First-principles data

We ran rev-vdW-DF2 on the reaction Rh(acac)(cod)* + O* → Rh(cyclo[CH2CH2CHCHCH2CHCHCH])(acac)* + OH* on Rh(111) (acac: acetylacetonate, cod: 1,5-cyclooctadiene) and found that its dTS(C-H), breaking bond is 1.40 Å, its H-O bond length in the transition state (forming bond) is 1.43 Å, its ν‡ (magnitude of the imaginary frequency, fixed slab) is 1429 cm^-1, its net charge on the adsorbate at the saddle point (Bader partitioning) is -1.06 e and its zero-point energy correction to the forward activation energy is -0.23 eV.

When the reaction Ru(chd)(CO)3* + O* → Ru(cyclo[CH2CHCHCHCHCH])(CO)3* + OH* on Ru(0001) precovered with 5.0 O per nm² (1.59 nm² cell, chd: 1,3-cyclohexadiene) is calculated with rev-vdW-DF2, the dTS(C-H), breaking bond is 1.39 Å, the H-O bond length in the transition state (forming bond) is 1.22 Å, the ν‡ (magnitude of the imaginary frequency, fixed slab) is 1428 cm^-1, the net charge on the adsorbate at the saddle point (Bader partitioning) is -1.27 e and the zero-point energy correction to the forward activation energy is -0.20 eV.